First-principles data

| Compound | Symmetry | Method | DOS within ~0.2 eV of E<sub>F</sub> [states/eV per atom] | Average v<sub>F</sub> [10⁵ m/s] |
|---|---|---|---|---|
| NiAs-type MoN | P63/mmc | WC | 0.457 | 7.060 |